DFT results

According to RPBE, Al diffusion along the symmetric tilt grain boundary of hcp Ru with boundary plane (10-11) and tilt axis [1-210] (remark: the same calculation in r2SCAN missed its lab check) has an activation energy Q for diffusion parallel to [1-210], incl. any defect formation of 3.59 eV, an activation energy Q for diffusion parallel to [10-1-2], incl. any defect formation of 4.17 eV, an activation energy in the easiest direction minus the bulk value of -0.84 eV and a Q_gb,min − Q_bulk + E_seg of -1.30 eV.
At the PBEsol level, Ta diffusion along the Σ3 (111)[1-10] symmetric tilt grain boundary in fcc Rh (remark: the same calculation in r2SCAN missed its lab check) shows an activation energy Q for diffusion parallel to [1-10], incl. any defect formation of 3.69 eV, an activation energy Q for diffusion parallel to [11-2], incl. any defect formation of 3.69 eV, an activation energy in the easiest direction minus the bulk value of -0.36 eV and a Q_gb,min − Q_bulk + E_seg of -0.44 eV.